Calculated properties

## Si dangling bond with three N back-bonds and added NH2 near the Si3N4 interface on the polar faces of Al0.25Ga0.75N, 1.0 Å into the amorphous Si3N4 from interface 2, the N face, (000-1), of Al0.25Ga0.75N against Si3N4
r²SCAN results
remark: one site in one model; the site was built around H, so may be tight; a lower structure may be missing; not checked against measurements
passivation energy relative to molecular N2 and H2, E_F at Al0.25Ga0.75N mid-gap, negative when exothermic: -1.69 eV
defect passivation reaction energy from NH3 evolving 1/2 H2, exothermic negative, E_F at midgap of Al0.25Ga0.75N: -0.70 eV